Computed values

Compound & Symmetry & System & Method & Remark & Result \\
\hline
WTaSe$_2$Te$_2$ & P3m1 & neutral antisite selenium on the tellurium sublattice (Se$_{\mathrm{Te}}$) (site 4 of 4), 36-atom simulation cell & rVV10 & - & density of states within about 0.4 eV of the Fermi level 0.447 states/eV per atom \\
Cr$_3$Rb$_2$CsSe$_6$ & Cm & - & PBEsol+U & - & hole mass (harmonic mean over directions) 0.980 m_e; largest spin moment on one atom 3.329 μB \\
AlRuTi$_4$N$_2$ & P-6m2 & ruthenium-site antimony (Sb$_{\mathrm{Ru}}$), 1 in every 4 substituted & DFT-PBEsol & - & density of states within about 0.4 eV of the Fermi level 0.521 states/eV per atom \\
InBSb$_2$ & P3m1 & (11-20) facet, t$_{film}$ = 6.1 Å & DFT-HSE06 & doubtful: this k-mesh is coarse for a metal & electron affinity 3.72 eV \\
YRh2Zn3 & P6/mmm & - & DFT (LDA) & - & density of states within about 0.4 eV of the Fermi level 0.647 states/eV per atom \\
NiCrSrP$_2$ & I-4m2 & neutral carbon at an interstitial site (C$_{\mathrm{i}}$), vs. pure elements, 25 atoms/cell & DFT-PBEsol & - & formation energy 1.17 eV \\
PtHf$_2$S$_6$ & P-3m1 & neutral vacancy on the platinum sublattice (V$_{\mathrm{Pt}}$), vs. pure elements, 36 atoms/cell & vdW-DF-cx & doubtful: it includes the strain energy of another functional's geometry & formation energy 3.79 eV \\
AlZr$_3$C$_2$ MAX phase & - & zirconium-site tantalum (Ta$_{\mathrm{Zr}}$) (3-fold site), 1 in every 24 substituted & r2SCAN+SOC & - & density of states within about 0.4 eV of the Fermi level 0.262 states/eV per atom \\
Be$_2$Si$_2$PSbAs$_2$ & P1 & - & DFT-r2SCAN & - & electron effective mass 0.19 m_e \\
Si$_2$CGe & C2/m & (010) facet, t$_{film}$ = 3.5 Å & DFT-PBEsol & - & density of states within about 0.2 eV of the Fermi level 0.066 states/eV per atom \\
Ru$_3$V & Pm-3m & (111) facet, t$_{film}$ = 8.7 Å & DFT-r2SCAN & - & mean distance to the nearest neighbour 2.499 Å; distance between the film's outermost nuclei 6.440 Å; shortest distance between two atoms 2.465 Å \\
Al$_4$InRh$_5$ & P4/mmm & (110) facet, t$_{film}$ = 8.4 Å & DFT-HSE06 & - & calculated band gap 0.00 eV \\
Mo$_3$WSe$_6$Te$_2$ & Imm2 & - & rVV10 & - & calculated widest gap near the Fermi level 0.736 eV; calculated gap between filled and empty levels 0.736 eV \\
MoNb$_2$Se$_6$ & C2/m & two-dimensional crystal, 2-layer slab & rVV10 & - & cleavage energy 0.48 J/m2 \\
Zr3IrRhAuZn3 & P3 & Al substituting for Zn, 1 in 9 & DFT-r2SCAN & - & density of states within about 0.4 eV of the Fermi level 0.570 states/eV per atom \\
Ti$_2$ZrHf$_5$N$_4$ & P1 & - & DFT-r2SCAN & - & density of states within about 0.4 eV of the Fermi level 0.425 states/eV per atom \\
LaHfAu2Ga2 & P-6m2 & (11-20) surface, 8.9 Å film & DFT-PBEsol & - & density of states within about 0.2 eV of the Fermi level 0.885 states/eV per atom \\
CdHg7S3Te5 & P1 & P substituting for Te (site 1 of 5), 1 in 10 & rev-vdW-DF2 & - & calculated gap between filled and empty levels 0.000 eV \\
Sc2Pd2Pt2Zn3 & Cm & - & DFT (LDA) & - & reflectance at 589 nm 56.15 %; refractive index at 589 nm 2.338; extinction coefficient at 589 nm 3.191; refractive index at 193 nm 1.220; extinction coefficient at 193 nm 2.171 \\
Nb2Co7 & C2/m & (001) surface, 11.7 Å film & DFT-PBEsol & - & magnetic moment 0.77 μB/atom \\
MoTaSe$_4$ & Cm & two-dimensional crystal, 2-layer slab & DFT-PBEsol & - & density of states within about 0.2 eV of the Fermi level 0.245 states/eV per atom \\
L12 Fe3Pt & Pm-3m & Ge substituting for Fe, 1 in 24 & PBEsol+DMFT & - & largest lasting moment of a d shell in the paramagnet 2.389 μB; largest instantaneous moment of a d shell 2.700 μB \\
Pb$_2$MgSSe$_2$ & Imm2 & (100) facet, t$_{film}$ = 8.1 Å & DFT-HSE06 & - & electron affinity 2.99 eV \\
CuNaC$_2$ & P4/mmm & (110) facet, t$_{film}$ = 15.8 Å & DFT-r2SCAN & - & electron affinity 3.98 eV \\
W2Pt3Pd & Pmm2 & (110) surface, 4.5 Å film & PET-OMAD-S (machine-learned potential) & - & surface energy 2.15 J/m2 \\
Ir4CuAuZn6 & C2/m & - & DFT-PBEsol & doubtful: it relaxed to a cell whose proportions differ from the given one's by over 8% & formation energy -0.17 eV/atom \\
BeH2 & I-42d & neutral Be vacancy, 48-atom cell, Be-rich & DFT-r2SCAN & - & formation energy 2.58 eV \\
Ta5Mo2 & R-3m & Zr substituting for Ta (next to 4 Mo and 10 Ta), 2.5% Zr & DFT-r2SCAN & - & lattice constant a 4.627 Å; lattice constant c 19.61 Å; mean distance from the doped site to its 14 nearest neighbours 3.038 Å; change in volume per atom 0.402 % \\
ZnIr$_3$Fe$_2$ & P4/mmm & (101) facet, t$_{film}$ = 10.4 Å & DFT-r2SCAN & - & calculated band gap 0.00 eV \\
Ti2Au2C & R-3m & (10-11) surface, 7.9 Å film & AM05 & doubtful: it includes the strain energy of another functional's geometry & surface energy 1.97 J/m2 \\
Al$_3$NbTi$_2$ & P-3m1 & (11-20) facet, t$_{film}$ = 9.0 Å & DFT-PBEsol & - & density of states within about 0.2 eV of the Fermi level 0.883 states/eV per atom \\
SnGe5 & P63mc & neutral Li interstitial, 48-atom cell, Ge-rich & DFT-r2SCAN & - & formation energy -0.08 eV \\